Computed values

MgO<sub>4</sub>PtZn [Imma], (101) surface / DFT (r2SCAN) / ionization potential (IP) 3.8 eV
In<sub>6</sub>Mg<sub>3</sub>Te<sub>8</sub> [P-3m1] / r2SCAN+rVV10 / ΔE<sub>f</sub> -0.6 eV atom⁻¹
Tl4Sr3O5 [P21/m], (001) surface / DFT (r2SCAN) / surface energy γ 0.1 J/m^2
CuAl2VN4 [I-42m], (101) surface / DFT (r2SCAN) / surface energy γ 1.9 J/m^2